## Zn at the Σ3(110) twist GB in bcc Mo, substituting for Mo, 2.37 solute atoms per nm²
r²SCAN + Landauer transport results
remark: this method missed its lab check on pure metals' clean boundaries; may not be converged
impurity-induced excess boundary resistance (resistance × area): 0.168 fΩ m²
area-normalized resistance: 0.928 fΩ m²
electron reflection coefficient R (mean): 51.8 %
Landauer conductance per unit area: 0.5578 ×10¹⁵ S/m²

## Co replacing Si at a (011) twin boundary in NiSi (MnP-type), 3.01 solute atoms per nm²
PBEsol + Landauer transport results
remark: the same calculation in r2SCAN missed its lab check on pure metals' clean boundaries; the solute hardly binds there; the solute's site lies off the boundary plane; what a magnetic solute adds depends strongly on the functional; may not be converged
impurity-induced excess boundary resistance (resistance × area): 0.85 fΩ m²
area-normalized resistance: 2.63 fΩ m²
electron reflection coefficient R (mean): 60.0 %
Landauer conductance per unit area: 0.2280 ×10¹⁵ S/m²

## Mg substituting for Ni at the Σ3 (111)[1-10] symmetric tilt grain boundary in CsCl-type NiAl, 1.76 solute atoms per nm²
PBEsol + Landauer transport results
remark: the same calculation in r2SCAN missed its lab check on pure metals' clean boundaries; may not be converged
impurity-induced excess boundary resistance (resistance × area): 0.060 fΩ m²
area-normalized resistance: 0.739 fΩ m²
electron reflection coefficient R (mean): 44.5 %
Landauer conductance per unit area: 0.6020 ×10¹⁵ S/m²

## Mo at the Σ = 5 (210)[001] symmetric tilt grain boundary in bcc W, substituting for W, 1.11 solute atoms per nm²
r²SCAN + Landauer transport results
remark: this method missed its lab check on pure metals' clean boundaries; may not be converged
impurity-induced excess boundary resistance (resistance × area): 0 fΩ m²
area-normalized resistance: 1.42 fΩ m²
electron reflection coefficient R (mean): 54.7 %
Landauer conductance per unit area: 0.3857 ×10¹⁵ S/m²